Calculated properties

ZrReS3Te in P3m1 by optB88-vdW → theoretical bandgap energy 0.00 eV
niobium diselenide, sheet, -1.2% biaxial strain in its plane by WC → theoretical bandgap energy 0.00 eV
Cd7ZnS8 in P3m1, +1.6% biaxial strain in the (11-20) plane by HSE06@PBE → theoretical bandgap energy 2.04 eV
BiSbTe3 in Cm, at 1 GPa by PBE+D3(BJ) → theoretical bandgap energy 0.00 eV
Li2TaNbO6 in C2, +2.4% uniaxial strain along [010] by HSE06@PBE → theoretical bandgap energy 5.74 eV
copper antimony disulfide in Pnma by HSE06 → theoretical bandgap energy 1.50 eV; vs experiment: band gap 1.5 eV (direct, p-type)
beta-TaNO in P21/c by HSE06@PBE → theoretical bandgap energy 3.30 eV; vs experiment: band gap 2.5 eV (approximate value)
Hf2ZrSSe5 in P3m1 by GW (G0W0@PBE) → theoretical bandgap energy 0.97 eV